Calculated properties

With hybrid DFT (HSE06), we obtain for an O vacancy with 2 N in place of 2 O beside it near the interface of amorphous HfO2 on amorphous In2O3 (1.0 Å into the amorphous HfO2 from interface 1) (remark: one site in one model; one charge is only metastable; involves a charge at which two N have bonded as N2 or its anion; the defect moves or rebonds away from this site; includes a wider rearrangement of the stack; this method missed its lab check) an Et − Ev (+3/+2), a-In2O3 of 2.35 eV, an Et − Ev (+2/+1), a-In2O3 of 3.88 eV and an Et − Ev (+2/0), a-In2O3 of 3.12 eV.